When OH(ads) on RuSi(110) (CsCl structure type), mixed Ru–Si termination (0.97 nm² surface supercell) is calculated with RPBE//rev-vdW-DF2 (remark: not checked against measurements; the surface itself rearranges), the average formation energy per adsorbate with respect to H₂O and H₂ gases, 14.4 adsorbates/nm² is 0.17 eV.
We ran RPBE//rev-vdW-DF2 on CH₃C adsorbed on Mo(111) (1.2 nm² surface supercell) (remark: at best metastable in rev-vdW-DF2) and found that its average formation energy per adsorbate with respect to CH₄ and H₂ gases, 10.0 adsorbates/nm² is 2.61 eV and its average formation energy per adsorbate with respect to CH₄ and H₂ gases, 10.8 adsorbates/nm² is 2.79 eV.
We ran optB88-vdW//rev-vdW-DF2 on an adlayer of CH3CH(CH2)CH3 on Al-terminated Al3Ta(110) (1.4 nm² cell) (remark: not checked against measurements; at best metastable in rev-vdW-DF2; may be far too high, as forms that rebuild the surface were set aside) and found that its average formation energy per adsorbate with respect to CH₄ and H₂ gases, 6.5 adsorbates/nm² is 3.11 eV.
We ran optB88-vdW//rev-vdW-DF2 on an adlayer of atomic F on Si-terminated TaSi2(10-12) (1.53 nm² cell) (remark: not checked against measurements; the surface itself rearranges; may be far too high, as forms that rebuild the surface were set aside) and found that its average formation energy per adsorbate at a coverage of 15.7 nm⁻², relative to gas-phase F₂ is -3.94 eV and its average formation energy per adsorbate at a coverage of 19.6 nm⁻², relative to gas-phase F₂ is -3.89 eV.